According to r2SCAN+SOC, a (110)-oriented surface of Ir5Nb4V (space group P4/mmm) (8.0 Å thick) has a N(E) within ~0.2 eV of EF of 1.028 states/eV per atom. According to HSE06, a (0001)-oriented surface of Au3MgPd3 (space group P63/m) (9.3 Å thick) has a N(E) within ~0.2 eV of EF of 0.200 states/eV per atom. At the r2SCAN level, a (11-20)-oriented surface of Ba2N (space group R-3m) (9.9 Å thick) shows a N(E) within ~0.2 eV of EF of 0.408 states/eV per atom. According to rMS-RPBEl, AgPt2 (space group P-3m1) has a N(E) within ~0.2 eV of EF of 1.012 states/eV per atom and a mean Fermi speed of 4.546 10⁵ m/s. According to HSE06, MgNi2Ta (space group P4/mmm) has a N(E) within ~0.2 eV of EF of 0.298 states/eV per atom and a mean Fermi speed of 6.474 10⁵ m/s. At the r2SCAN+D3(BJ)-ATM level, a (0001)-oriented surface of Mg3YZn3 (space group P63/m) (6.8 Å thick) shows a N(E) within ~0.2 eV of EF of 0.635 states/eV per atom. At the LDA level, the (11-20) surface of Y2TeSe (space group P63/mmc) (10.2 Å film) shows a N(E) within ~0.2 eV of EF of 0.635 states/eV per atom. At the MS0 level, a (110)-oriented surface of Mo2RuV3 (space group P4/mmm) (4.3 Å thick) (remark: doubtful) shows a N(E) within ~0.2 eV of EF of 1.193 states/eV per atom.